Calculated properties

Calculations on ligand dissociation over Al-terminated Ni<sub>2</sub>Al<sub>3</sub>(10-11) (*Ni(CH<sub>3</sub>N(CH<sub>2</sub>)CH<sub>2</sub>CH<sub>2</sub>N(CH<sub>3</sub>)CH<sub>3</sub>) → *Ni + *CH<sub>3</sub>N(CH<sub>2</sub>)CH<sub>2</sub>CH<sub>2</sub>N(CH<sub>3</sub>)CH<sub>3</sub>) with optB88-vdW//rev-vdW-DF2 (remark: the same calculation in rev-vdW-DF2 missed its lab check; the surface itself rearranges) yield an activation barrier relative to the adsorbed reactant of 1.13 eV.